Simulation summary

crystal; system; theory; remark; trap energy ET − EV for the +2/0 transition, referenced to the Si valence band [eV]; trap level depth Ec − Et for the +2/0 transition, relative to Ec of silicon [eV]; (+2/0) charge transition level above the VBM of amorphous SiO2 [eV]; separation between the amorphous SiO2 conduction-band edge and the +2/0 trap level, EC − Et [eV]
a regular Si-Si bond near the interface of SiO2 on Si(001) under 1.5% biaxial tension; 1.5 Å into the Si from interface 1, at a site bonded to 1 O + 3 Si; HSE06; "one site in one model; one charge is only metastable; this method missed its lab check"; -0.91; 1.79; 2.60; 4.87